DFT results

Q: What does r²SCAN+rVV10 give for tetragonal SrTiO<sub>3</sub>(001) with a TiO<sub>2</sub> top layer, originally bare, after O-to-Cl substitution of 5.0 O per nm² at 2 Cl per replaced O (in-plane supercell area: 1.21 nm2) (remark: a rebuilt layer, which a real surface needn't reach; from a provisional projection)?
A: The avg. ICOHP (Ti–O back bonds, intact), before modification, surface Ti binding 1 added Cl is -4.76 eV and the mean ICOHP of the intact Ti–O back bonds after modification, for surface Ti bonded to 1 added Cl is -4.68 eV.

Task: estimate the r²SCAN+rVV10 result for hydroxylated bixbyite Y2O3(111), with 3.1 bridging OH per nm², after replacing 2.1 OH per nm² by Br (1.94 nm² cell) (remark: from a provisional projection).
Answer: avg. ICOHP (Y–O back bonds, intact), before modification, surface Y binding 1 added Br -3.67 eV and mean ICOHP of the intact Y–O back bonds after modification, for surface Y bonded to 1 added Br -3.74 eV

Q: What does r²SCAN+rVV10 give for the surface obtained from bare amorphous Al<sub>2</sub>O<sub>3</sub> by removing 0.9 O per nm² and filling the vacated sites with S (in-plane supercell area: 1.11 nm2) (remark: from a provisional projection; one patch of a glass that a learned potential made)?
A: The avg. ICOHP (Al–O back bonds, intact), before modification, surface Al binding 1 added S is -5.48 eV and the mean ICOHP of the intact Al–O back bonds after modification, for surface Al bonded to 1 added S is -5.47 eV.